Simulation summary

r²SCAN+D3(BJ)+SOC predicts that Rh2As2TeSe (P21) has an average volume per atom of 18.6 Å3/atom. EAM (force field) gives Pd2Cu3Ag2 (Cm) an average volume per atom of 14.4 Å3/atom.